Computed values

We ran PBEsol on vanadium tungsten oxide (VW₃O₈) in Immm (ε_[001] = -2.4%, uniaxial) and found that its density of states N(E) averaged over approximately EF ± 0.4 eV is 0.403 states/eV per atom, its spin polarisation in the vicinity of the Fermi level is 3.41 %, its highest spin magnetic moment among all atomic sites is 0.917 μ_B, its E_strain is 11.52 meV/atom and its tension-positive uniaxial stress is -13.82 GPa.